r2SCAN+rVV10 predicts that cubic NbCu3Po4 in P-43m, no. 215 has a mass density of 8.46 g/cm³ and a cohesive energy Ec of 3.70 eV per atom. r2SCAN+rVV10 gives ThGeS4 in I41/a a V/N of 22.4 Å³ per atom. r²SCAN gives orthorhombic CsCu6O8 in Cmmm, no. 65 a mass density of 4.83 g/cm³, an energy relative to competing phases of 15 meV per atom, a cohesive energy Ec of 3.93 eV per atom and a density of states at the Fermi energy of 0.29 per eV per atom. r2SCAN+U+rVV10 gives monoclinic LiCa2Mg12Ni4AlO20 in Cm, no. 8 a V/N of 9.5 Å³ per atom. r2SCAN+U gives orthorhombic LiMg2NiO4 in Cmce, no. 64 (remark: the magnetic order is undecided) a net spin moment of 0.00 μB/atom. r²SCAN gives hexagonal Hf2ZrPbB5 in P-6m2, no. 187 a shear modulus of 101 GPa and a tensile modulus of 239 GPa. r2SCANh gives monoclinic RbCa7W7ReO32 in P2, no. 3 a mass density of 6.07 g/cm³. r2SCAN+rVV10 predicts that monoclinic GdBi7MnGe7Te20 in Cm, no. 8 has an enthalpy of formation of -0.27 eV per atom.